Calculated properties

1. reaction HCOOH* → HCO* + OH* on Rh(111) precovered with 1.3 (Cp) per nm², slab area 1.57 × 10⁻¹⁴ cm² per cell: r²SCAN+rVV10//rev-vdW-DF2 (remark: the same calculation in rev-vdW-DF2 missed its lab check on clean surfaces' barriers; the slab's lower magnetic state isn't used; the clean surface's cell may differ in width) energy of the transition state less that on the clean surface, both relative to the gas -0.18 eV
2. MoBr4* dissociation to MoBr3* + Br* on C2H5/Mo(110) with 3.6 C2H5 species/nm², slab area 1.12 × 10⁻¹⁴ cm² per cell: r²SCAN+rVV10//rev-vdW-DF2 (remark: the same calculation in rev-vdW-DF2 missed its lab check on clean surfaces' barriers; the saddle has no imaginary mode on a rigid slab; the clean surface's value is doubtful; an earlier saddle may be higher; further bonds break past the saddle) energy of the transition state less that on the clean surface, both relative to the gas 1.86 eV